Calculated properties

According to r2SCAN+U+rVV10, CuFeI2Cl2 [C2] has a magnetic moment of 0.00 Bohr magnetons per atom.
At the r²SCAN level, CuAmOS [P4/nmm] shows a magnetic moment of 1.50 Bohr magnetons per atom.
At the r²SCAN level, Ti6PdAl3 [P21/m] shows a magnetic moment of 0.00 Bohr magnetons per atom.
According to r2SCAN+rVV10, Cs3RbSc2Br9 [P-3m1] has a magnetic moment of 0.07 Bohr magnetons per atom.
At the r²SCAN level, LaAg2ZnF8 [P-1] shows a magnetic moment of 0.08 Bohr magnetons per atom.
According to r²SCAN, RhPd12Cu3 [P4/mmm] has a magnetic moment of 0.26 Bohr magnetons per atom.
At the r²SCAN level, Y8CoAu2 [C2/m] shows a magnetic moment of 0.00 Bohr magnetons per atom.
At the r²SCAN level, La2FeCuN [P4/mmm] shows a magnetic moment of 0.00 Bohr magnetons per atom.
At the r2SCAN+U level, K2Tl3PuO6 [C2/m] shows a magnetic moment of 0.00 Bohr magnetons per atom.
At the r2SCAN+U level, MgCoF6 [P-31c] shows a magnetic moment of 0.00 Bohr magnetons per atom.
According to r2SCAN+U, Ag4NiF7 [P-1] has a magnetic moment of 0.00 Bohr magnetons per atom.
According to r2SCAN+U, Rb2HgNpBr6 [R3] has a magnetic moment of 0.30 Bohr magnetons per atom.